We ran HSE06 on the Bi$_\text{Sc}$ defect in BiScS$_3$ (P2$_1$/m) (remark: further charges may be stable) and found that its transition level above valence band (+1/0) is 0.00 eV and its transition level below conduction band (+1/0) is 1.81 eV.
When Fe2O3 (α, R-3c) is measured, the electron affinity is 4.5 eV. We ran HSE06 on the (10-11) face of hematite (Fe$_2$O$_3$) (outermost layer O, subsurface Fe, from the bulk band edges) and found that its electron affinity is 4.18 eV.
When Sm on Cd's site in CdGa4P4S (R3m) (in the growth that favours it most) is calculated with r2SCAN with HSE06 band edges, the formation energy with Fermi level at valence band top (charge +1) is 0.78 eV and the formation energy with Fermi level at valence band top (charge 0) is 3.12 eV.
When the V$_\text{Be}$ defect in Be$_2$TeSe (I-42d) is calculated with HSE06, the transition level above valence band (0/-1) is 0.58 eV, the transition level below conduction band (0/-1) is 2.38 eV, the transition level above valence band (-1/-2) is 1.19 eV and the transition level below conduction band (-1/-2) is 1.76 eV.
We ran r2SCAN on the (110) face of AgCu$_2$PS$_4$ (Pmn2$_1$) (outermost layer AgS, subsurface CuS, from the bulk band edges) and found that its electron affinity is 3.52 eV.
When the (10-2) face of BiTa$_3$O$_9$ (P2$_1$/m) (outermost layer 2 O, subsurface 2 O and O, from the bulk band edges) is calculated with r2SCAN, the ionization energy is 7.90 eV.
We ran HSE06 on the (010) face of HfV$_2$O$_6$ (C2/m) (outermost layer HfV$_2$O$_6$, subsurface HfV$_2$O$_6$, from the bulk band edges) and found that its ionization energy is 6.70 eV.
We ran r2SCAN+U on the (10-10) face of LaCoSeO$_6$ (P312) (outermost layer Co, subsurface 2 O and, on the other side, outermost layer LaO$_2$, subsurface Se) and found that its mean surface energy is 1.43 J/m², its filled surface states above valence top is 0.13 eV, its empty surface states below conduction bottom is 0.90 eV and its mean tensile surface stress averaged over directions is 0.0 N/m.
We ran r2SCAN+rVV10 on the (010) face of C$_2$H$_6$KN$_4$O$_4$P (Fdd2) (outermost layer H (out of NH), subsurface NH (out of NH$_2$), CO, O, H (out of NH$_2$), NH, KP, N (out of NH) and NH$_2$, from the bulk band edges) and found that its ionization energy is 6.00 eV.
We ran r2SCAN+rVV10 with HSE06 band edges on the V$_\text{Hf}$ defect in HfS$_3$ (Cmcm) (remark: further charges may be stable) and found that its transition level above valence band (+2/+1) is 0.15 eV, its transition level below conduction band (+2/+1) is 1.64 eV, its transition level above valence band (+1/-1) is 0.63 eV, its transition level below conduction band (+1/-1) is 1.16 eV, its transition level above valence band (-1/-2) is 1.30 eV and its transition level below conduction band (-1/-2) is 0.49 eV.
When interstitial Al in ScAlO3 perovskite (Pnma) is calculated with r2SCAN with HSE06 band edges (remark: further charges may be stable), the zero phonon line (hole capture at charge +2) is 4.72 eV, the relaxation energy (hole capture at charge +2) is 1.25 eV, the mean phonon energy (hole capture at charge +2) is 69 meV, the lower bound on the Huang Rhys factor (hole capture at charge +2) is 18.3, the classical barrier to nonradiative capture (hole capture at charge +2) is 2.39 eV and the emission peak if radiative (hole capture at charge +2) is 3.47 eV.
When S on O's site in SbP5O14 (Pnma) (site 8d at 0.01 0.63 0.16) is calculated with r2SCAN with HSE06 band edges (remark: further charges may be stable), the transition level above valence band (+1/0) is 1.85 eV and the transition level below conduction band (+1/0) is 4.48 eV.
When InSbS3 (Pnma) is calculated with r2SCAN+rVV10 with HSE06 band edges, the p type limit above valence band is 0.77 eV and the n type limit below conduction band is 0.21 eV.
When the (101) face of Zr$_2$Sb (I4/mmm) (outermost layer half a layer of Zr, subsurface Zr and Sb) is calculated with r2SCAN, the tensile surface stress averaged over directions is 0.6 N/m.
We ran r2SCAN on the (11-21) face of Mn$_2$Ge (P-62m) (outermost layer MnGe, subsurface Mn) and found that its work function is 4.21 eV.
We ran r2SCAN on the (110) surface of CsCl-type CoSi (Pm-3m) (ending in CoSi over CoSi) and found that its tensile surface stress averaged over directions is 5.9 N/m.